Computed values

formula	symmetry	functional	result
tetragonal La2CaS2F4	I4/mmm	r²SCAN shifted to the HSE06 gap	refractive index extrapolated to infinite wavelength 2.09; electronic contribution to the dielectric constant 4.38; n at 589 nm 2.17; static electronic birefringence 0.129; birefringence at a wavelength of 589 nm 0.161; direct absorption onset at α = 1 μm⁻¹ 3.38 eV
rhombohedral SrMn3C4O12	R32	r²SCAN+U	maximum spin moment within an atomic sphere 4.24 Bohr magnetons